Computed values

- amorphous InGaZnO_x (In/Ga/Zn molar ratio 2/1/3), O atom (bonded to 4 In; 3.23 Å from the defect) at an O vacancy (charge +2; the missing O was bonded to 3 In and 1 Ga; nearest metals In at 2.2 Å, In at 2.3 Å, In at 2.5 Å, Ga at 2.6 Å and Ga at 3.1 Å): HSE06 on r²SCAN geometries (remark: such values missed their lab check; a learned potential made the glass; the sign means little, as η is near 1) oxygen-17 quadrupolar coupling C_Q 3.19 MHz
- excess helium atom in a-Ta4N5, in one cell, at the most stable site, with nearby atoms N 2.29, N 2.32, N 2.42, N 2.46, N 2.48, N 2.49, Ta 2.63, Ta 2.67, Ta 2.79, Ta 2.81, Ta 3.10, Ta 3.23, Ta 3.23 Å away: r2SCAN (remark: a learned potential made the glass) He Bader charge -0.06 e, approximate partial volume of He 2.0 Å^3, max. host atom displacement (N moves most) 0.08 angstrom
- Ga-terminated GaAs(001)/Al2O3 heterostructure, O atom (bonded to 2 Ga at 1.85 to 1.90 Å and 1 Al at 1.89 Å; 1.9 Å from the defect's centre; 0.1 Å into the amorphous Al2O3 from the interface) at a Ga dangling bond (backed by two As and one O) (charge +1; 1.1 Å into the GaAs from the interface) in a stack: PBEsol ΔSCF on HSE06 geometries (remark: atoms' shifts narrowly missed their lab check; one small model of the interface) oxygen 1s binding energy minus its average over the interior of the amorphous Al2O3 lacking the defect -0.47 eV, O 1s binding energy shift due to initial-state effects, relative to the line averaged over the interior of the amorphous Al2O3 before the defect is introduced 0.85 eV, O 1s final-state shift, referenced to the mean peak position in the interior of the pristine amorphous Al2O3 -1.32 eV
- ML ZrSe2 atop polar ML CuBiP2Se6, √3×√3 on 1×1 cells, rotated by 30°, the polar layer strained to fit, the polar layer's dipole towards ZrSe2, which lies on its side with the Cu: HSE06-D3(BJ) on r²SCAN+rVV10 geometries (remark: not checked against measurements) out-of-plane electrostatic potential difference Δφ, vacuum above minus below 0.207 V
- TiAlN2 (I41/amd, tetragonal), V_N–P complex, P next to 3 Al and 3 Ti, including the vacancy's formation, P taken from P2 gas, removed N referred to the pure element: r2SCAN (remark: not checked against measurements) E_sol (no ZPE) 4.49 eV, heat of solution with zero-point correction 4.55 eV
- oxidation of the Ge–H bond in the SiGe cluster model GeH2(SiH3)–H by H2SO5 in aqueous solution, 3 further explicit waters, etchant at 1 mol/L, its parts already together, one-step oxidation: r²SCAN-D4/SMD//B3LYP-D4 (remark: this method missed its lab check; the change with temperature is unreliable; B3LYP-D4 and ωB97M-V disagree, so the saddle may be misplaced; ωB97M-V's barriers for Ge and SiGe are far above those from measured etch rates) log10 of the Eyring rate constant per bond (s⁻¹) at 80 °C and 1 M preassociated etchant 0.7, log10 of the Eyring rate constant per bond (s⁻¹) at 130 °C and 1 M preassociated etchant 1.2
- substrate-free Hf0.5Zr0.5O2 film 6 cation layers thick, cut parallel to the (001) plane of the monoclinic P21/c crystal, Hf and Zr in alternate planes, with 3 H2O taken up on each face per 27 Å² cell: r²SCAN+rVV10 (remark: not checked against measurements; some molecules are loosely bound and turn easily; sensitive to the arrangement of H; the k-mesh can miss a band edge) χ (from bulk CBM, face with higher E_vac) 2.80 eV, electron affinity from the bulk CBM at the surface with the lower vacuum level 1.65 eV
- reaction Si(OH)3-OAl(OH)2(H2O) + HF (aqueous Si–O cleavage, Al silicate cluster model), 3 further explicit waters, etchant at 1 mol/L, associative path: ωB97M-V/SMD//B3LYP-D4 (remark: this method missed its lab check; the metal has fewer neighbors than in many solids, so may react far more easily than its film; the metal may hold too few waters; forms with a further bridge, which can be much lower, were left out) electronic part (gas phase) of the Gibbs activation barrier at 25 °C -40.6 kJ mol⁻¹, continuum solvation correction ΔΔG_solv to the free-energy barrier at 25 °C 70.3 kJ mol⁻¹, ZPE contribution to ΔG‡ at 25 °C 3.3 kJ mol⁻¹, ΔH_therm contribution to ΔG‡(25 °C) -6.4 kJ mol⁻¹, −TΔS contribution to ΔG‡ at 25 °C 17.4 kJ mol⁻¹
- nickel monoaluminide (Pm-3m, cubic), fluorine atoms randomly occupying nickel lattice sites, 6.1 per 100 lattice sites, or 12% of the Ni sites: PBEsol (remark: many defects may have changed form on relaxing) root mean square deviation (RMSD) of atomic positions from the lattice sites 0.25 angstrom, greatest principal strain in any simulation cell with respect to the perfect crystal of equal volume, uncertain by ≤2 points 0.5 %
- Ge(100)-(2×1), with one OH and one H on each dimer, and every OH on the same side of the row, band of the Hf-N stretch of N bonded to two C and Hf (mixed with the rock of CH3 bonded to N; symmetric N-C stretch of CH3 bonded to N; 2 modes per cell) at the reacting site after the step O-H* + Hf(NMe2)4 → O-Hf(NMe2)3* + HNMe2, 1.3 nm² cell: r²SCAN+rVV10 (remark: the product may have lower forms) intensity-weighted average harmonic wavenumber 514 cm-1, harmonic wavenumber with deuterium substituted for hydrogen 454 cm-1
- extra yttrium atom in amorphous SiOₓ where x = 1.5, Fermi level at mid-gap: PBEsol on r²SCAN geometries (remark: not checked against measurements; the glass is a bond-switching model) energetically favoured charge state 1 e
- gallium phosphide (F-43m, cubic), lattice Ga atom given an initial recoil energy, bonded to 4 P, 144-atom cell at 0 K, kicked about 3° off [-1-1-1], 68° from pointing at a bonded neighbour, on a line that passes 2.1 Å from the P atom 4.0 Å ahead, one trajectory after a recoil of 9.95 eV: PBEsol on r²SCAN geometries (remark: not checked against measurements) stored defect energy after relaxation 5.56 eV
- bare Rh(111), band of the bend of CH bonded to two C and Rh (mixed with the C-C stretch of CH bonded to two C and Rh; the 4th highest in wavenumber of 6 such; 2 modes per cell) at the reacting site before the step C5H5* + H* → CpH (earlier: CpH dissociates at a bond to H), 1.0 nm² cell: r²SCAN+rVV10 fraction of the band's vibrational character from the assigned motion 49 %
- α-Ga2O3 (R-3c) doped with Ta on 1.56% of the Ga sites (6.5×10²⁰ cm⁻³), periodic array of neutral dopants, at the undoped r2SCAN lattice, site symmetry 1, no spin-orbit coupling: LAK on r²SCAN geometries (remark: not checked against measurements; another form is close in energy, and other methods may prefer it) mean energy of the lowest Ta d resonance in the minority spin channel of the conduction band relative to the VBM 5.59 eV, lower band edge of the lowest minority-channel Ta d resonance in the conduction band with respect to the VBM 5.51 eV, lowest minority-spin Ta d CB resonance, upper edge above E_v 5.69 eV, filling of the lowest minority-spin Ta d level in the conduction band 0.0 %, share on Ta of the lowest minority-spin Ta d level in the conduction band 70 %
- α-aluminum oxide, complex formed by a La substitutional on Al and a Zr substitutional on Al (La_Al–Zr_Al), charge -1, spin 1, about C1 symmetry, nucleus: Zr with 6 O at 2.08 to 2.24 Å, part of the defect and with the most spin: HSE06 Voronoi atomic spin population ρ 1.111 electrons, spin-up minus spin-down s occupation in the atom's PAW sphere 0.089 electrons, p-projected spin magnetization within the atom's PAW sphere 0.001 electrons, d-orbital spin population in the atom's PAW sphere 0.819 electrons, atomic f spin population ρ_f (PAW sphere) 0.002 electrons
- c-boron nitride, antisite N on the B sublattice (N_B), net spin 1 μB at charge +1 and 0 μB at charge 0: r2SCAN (remark: this method missed its lab check) (+1/0) level relative to the valence band maximum 2.35 eV, (+1/0) level's depth below the conduction band minimum 2.65 eV